Computed values

rev-vdW-DF2 run on *CH3NC(CH3)NCH + *O → *CH3NC(CH3)NC + *OH on Ru(0001) (remark: this method missed its lab check) finished: transition-state energy relative to the separately adsorbed reactants = 1.76 eV